Simulation summary

According to HSE06 on r²SCAN geometries, an In atom (bonded to 6 O at 2.09 to 2.36 Å) in amorphous ternary oxide containing indium and gallium in a mole ratio of 3 to 1 (defect-free quenched configuration #6) (remark: such values missed their lab check, which had only other elements; a learned potential made the glass) has a quadrupole coupling C_Q of ¹¹⁵In of 179 MHz.
At the LAK on r²SCAN geometries level, an In atom (bonded to 6 O; 3.02 Å from the defect) at an O vacancy holding one H (charge -1; as H on metal; the missing O was bonded to 2 In and 1 Ga; nearest metals Ga at 1.5 Å, In at 2.0 Å, In at 2.6 Å, In at 3.2 Å and Ga at 3.2 Å) in amorphous ternary oxide containing indium and gallium in a mole ratio of 2 to 1 (remark: such values missed their lab check, which had only other elements; a learned potential made the glass; it may ionize in a larger cell; metals trap two of the electrons, and in HSE06 such forms are almost never as stable as charge +1) shows a quadrupole coupling C_Q of ¹¹⁵In of 230 MHz.
At the LAK on r²SCAN geometries level, an In atom (bonded to 5 O; 3.47 Å from the defect) at interstitial H (charge -1; as H on metal; nearest metals In at 1.8 Å, Ga at 2.5 Å, Zn at 2.7 Å, In at 3.0 Å and Ga at 3.1 Å) in amorphous In-Ga-Zn oxide (In:Ga:Zn = 3:2:1) (remark: such values missed their lab check, which had only other elements; a learned potential made the glass; usually not the lowest form at this charge) shows a quadrupole coupling C_Q of ¹¹⁵In of 256 MHz.
At the r²SCAN level, an In atom (bonded to 6 O; 3.99 Å from the defect) at an O vacancy holding one H (charge +1; as H on metal; the missing O was bonded to 3 In; nearest metals In at 2.1 Å, In at 2.2 Å, In at 2.5 Å, Zn at 3.1 Å and Zn at 3.1 Å) in amorphous ternary oxide containing indium and zinc in a mole ratio of 2 to 1 (remark: such values missed their lab check, which had only other elements; a learned potential made the glass) shows a quadrupole coupling C_Q of ¹¹⁵In of -241 MHz and a field-gradient asymmetry η of 0.22.